First-principles data

Zr6C [P-31m] / DFT-PBEsol / formation energy: -0.2 eV per atom
Ag$_8$Cu [C2/m] / MS-B86bl / D(E) averaged from about 0.2 eV below to about 0.2 eV above E$_F$: 0.242 states/eV per atom